{"formula": "arsenic vacancy with 2 added hydrogen atoms near the interface of Al₂O₃ on As-terminated GaAs(001)", "case": "0.7 Å into the GaAs from interface 1, the upper As-terminated (001) face of GaAs against Al2O3", "xc": "r2SCAN", "remark": "one site in one model; the defect moves or rebonds away from this site; includes a wider rearrangement of the stack; not checked against measurements", "binding energy (positive if bound) relative to 2 separate atoms of interstitial H 7.3 Å into the GaAs (Fermi level at the VBM of GaAs) [eV]": 3.13}
{"formula": "(2×1)-reconstructed Si₀.₅Ge₀.₅(100) surface with every dimer atom capped by a single Cl", "case": "one impact of a neutral 35 eV Ar atom, incident along the normal, aimed at a point 0.1 Å from the highest Si atom, on a line that passes 0.64 Å from Cl 1.9 Å above the top and 0.10 Å from Si at the top, slab at 0 K, depths below the host's highest atom, negative above it", "xc": "r²SCAN molecular dynamics", "remark": "one trajectory, not a mean", "distance from the projectile to the nearest atom at 1 fs [Å]": 3.68, "distance from the projectile to the nearest atom at 6 fs [Å]": 3.04, "distance from the projectile to the nearest atom at 11 fs [Å]": 2.42, "distance from the projectile to the nearest atom at 16.2 fs [Å]": 1.84, "distance from the projectile to the nearest atom at 22.6 fs [Å]": 1.56, "distance from the projectile to the nearest atom at 24.4 fs [Å]": 1.61}
{"formula": "Ge (Fd-3m) with V on 0.781% of the Ge sites (3.4×10²⁰ cm⁻³)", "case": "periodic array of neutral dopants, at the undoped r2SCAN lattice, no spin-orbit coupling, conduction band edge taken at L", "xc": "TASK on r²SCAN geometries", "remark": "not checked against measurements", "doping-induced valence band edge shift (aligned at the host cores) [eV]": -0.038, "valence-band-edge spectral weight after doping [%]": 90, "percentage contribution of vanadium to the valence band maximum (VBM) [%]": 4.6, "valence band edge spin splitting (minority minus majority) [eV]": 0.098, "shift of the conduction band minimum on doping, referenced to the host atomic cores [eV]": 0.043, "Bloch character retained by the conduction band edge [%]": 94}
{"formula": "bare CoSi2(111), ending in a Si-Co-Si trilayer", "case": "ordered monolayer of the carboxylic acid C11H5F17O2 (R-COOH → RCOO* + ½ H2, R = 1H,1H,2H,2H-perfluorodecyl), 3.28 molecules per nm², 2 per cell", "xc": "BEEF-vdW on rev-vdW-DF2 geometries", "remark": "not checked against measurements", "average reaction energy per adsorbate (uncoated surface and gas as reference, negative = favourable) [eV]": -1.72, "WF of the uncoated surface [eV]": 5.37}
{"formula": "Pd diffusion along the fcc Cu Σ3[1-10](111) STGB", "xc": "r2SCAN", "remark": "this method missed its lab check", "vacancy-mediated migration barrier of substitutional Pd on Cu sites along [1-10], as an Pd–vacancy pair [eV]": 0.88, "vacancy-mediated migration barrier of substitutional Pd on Cu sites along [11-2], as an Pd–vacancy pair [eV]": 0.88}
{"formula": "a free-standing (010) film of 5 cation layers cut from monoclinic (P21/c) ZrO2", "case": "bare", "xc": "r²SCAN+rVV10", "remark": "not checked against measurements; the k-mesh can miss a band edge", "average ionization potential of the two surfaces [eV]": 8.04, "EA (average of both surfaces) [eV]": 4.45}
{"formula": "amorphous SiO2 with 4.1 OH per nm²", "case": "band of the O-H stretch of weakly hydrogen-bonded OH bonded to Si (one mode per cell) at the reacting site before the step O-H* + O-HfI3* → (O)2HfI2* + HI (earlier: HfI4 binds at O-H and loses I as HI), 1.5 nm² cell", "xc": "PBEsol", "remark": "not checked against measurements; one small patch, and a learned potential made the glass", "IIR per cell (E ⊥ surface) [km/mol]": 230}
{"formula": "CH₃CHCH₃ adsorbed on Al/Cu-terminated θ-CuAl₂(101)", "xc": "rev-vdW-DF2", "net charge of the adsorbed species by Bader analysis [e]": -0.66, "ΔΦ (after minus before adsorption) at one adsorbate per 1.41 nm² [eV]": -0.14, "highest adsorbate normal-mode frequency (harmonic approximation) [cm⁻¹]": 2979}
{"formula": "reaction Sc(N(CH3)2)3(g) + 1/3 Si3H8(g) → ScSi(s) + 3 CH3NCH2(g) + 17/6 H2(g)", "xc": "CCSD(T) with measured sublimation enthalpies and rev-vdW-DF2's formation energy of the solid", "change in enthalpy on reaction, ΔH, at 298 K [eV]": 2.11}
{"formula": "reaction Mo(CH2CHCH2)Cp(CO)2* → Mo(CH2CCH2)Cp(CO)2* + H* on Mo(321) precovered with 10.8 H per nm²", "case": "1.67 nm² cell", "xc": "harmonic transition-state theory on rev-vdW-DF2", "remark": "this method missed its lab check on clean surfaces' barriers; the barrier may be too low, as DFT didn't follow the whole path; may be too fast, as any rise to the separated fragments isn't counted", "base-10 logarithm of the reaction probability per incident gas molecule at 300 °C, if not blocked by the layer": 0.0}
{"formula": "monoclinic HfO₂", "sg": "P2₁/c, #14", "case": "S_O-S_O pair, charge +1, spin 1/2, on the O site with 3 Hf at a mean 2.08 Å and the O site with 3 Hf at a mean 2.08 Å, about C1 symmetry, nucleus: Hf with 6 O at 2.04 to 2.25 Å and 1 S at 2.55 Å, 5.09 Å from the atom with the most spin", "xc": "PBEsol on HSE06 geometries", "remark": "this charge is never the stable one; the isotropic part lacks core polarization", "isotropic hyperfine coupling constant of ¹⁷⁷Hf [MHz]": 85.3, "¹⁷⁷Hf anisotropic hyperfine parameter b (A∥ = a + 2b) [MHz]": 9.72}
{"formula": "H₂F₃⁻-induced splitting of the Si–N bond of the water-solvated silicon nitride cluster Si(NHSiH₃)₂(NH₂)-NH₂", "case": "3 further explicit waters, etchant at 1 mol/L, associative path", "xc": "ωB97M-V/C-PCM//B3LYP-D4", "remark": "this method missed its lab check", "G_rel of the reactant complex (RC) at 25 °C, with the infinitely separated reactants set to zero [kJ mol⁻¹]": 19.2, "free energy of the Si–F bond-forming transition state TS1 relative to the isolated reactants at 25 °C [kJ mol⁻¹]": 32.6, "free energy of the adduct intermediate relative to the isolated reactants at 25 °C [kJ mol⁻¹]": -30.7, "relative free energy of TS2 at 25 °C (Si-N cleavage, separated reactants taken as zero) [kJ mol⁻¹]": -8.9, "Gibbs free energy change from the separated reactants to the product complex at 25 °C [kJ mol⁻¹]": -77.2}
{"formula": "chlorotrimethylsilane on the clean Nb(110) surface", "case": "coverage 0.81 per nm², intact", "xc": "r²SCAN+rVV10", "remark": "at best metastable, as a reacted form is lower in r2SCAN+rVV10", "net charge of the adsorbed species by Bader partitioning [e]": -0.14, "Φ(with adsorbate) − Φ(without adsorbate) [eV]": -1.42}
{"formula": "HF₂⁻ attack on a WO₂(OH)-OWO₂OH cluster representing WO₃ with W–O bond rupture in aqueous medium", "case": "3 further explicit waters, etchant at 1 mol/L, a path on which the metal first binds the new group", "xc": "LC-ωPBE-D3(BJ)/SMD//B3LYP-D4", "remark": "this method missed its lab check; the change with temperature is unreliable; the metal has fewer neighbors than in many solids, so may react far more easily than its film; the metal may hold too few waters; ωB97M-V's barriers on metals are below measured ones; forms with a further bridge, which can be much lower, were left out", "log10 of the Eyring rate constant per bond (s⁻¹) at 80 °C and 1 M etchant": 5.0}
{"formula": "outward diffusion of B at the stepped Rh(211) surface", "case": "1.4 B atoms/nm², from its most stable site 2.15 to 4.3 Å deep to that up to 2.15 Å deep", "xc": "BEEF-vdW + harmonic transition-state theory on rescaled rev-vdW-DF2 geometries and vibrations", "remark": "not checked against measurements", "log10 of the rate coefficient in 1/s at 200 °C": -5.5, "log10 of the rate coefficient in 1/s at 300 °C": -2.2, "log10 of the rate coefficient in 1/s at 400 °C": 0.1}
{"formula": "alpha-Al₂O₃", "case": "Zn_Al-C_O pair, charge +2, spin 1/2, about C1 symmetry, nucleus: C with 2 O at 1.41 to 1.42 Å, 1 Zn at 2.11 Å and 1 Al at 2.18 Å, part of the defect and with the most spin", "xc": "PBEsol on HSE06 geometries", "isotropic ¹³C hyperfine coupling constant [MHz]": 83.4, "dipolar part of the ¹³C hyperfine interaction, (A∥ − A_iso)/2 [MHz]": 63.0, "Voronoi spin population of the atom [electrons]": 0.544}